{"formula": "amorphous In-Zn oxide (In:Zn = 2:1)", "case": "O atom (bonded to 3 In; 2.47 Å from the defect) at an O vacancy holding one H (charge -1; as H on metal; the missing O was bonded to 4 In; nearest metals In at 1.7 Å, In at 2.4 Å, In at 2.5 Å, In at 2.5 Å and Zn at 2.8 Å)", "xc": "LAK on r2SCAN geometries", "remark": "such values missed their lab check; a learned potential made the glass; it may ionize in a larger cell; metals trap two of the electrons, and in HSE06 such forms are almost never as stable as charge +1; includes a lasting rearrangement of the glass", "¹⁷O NMR quadrupolar coupling parameter C_Q [MHz]": 4.41}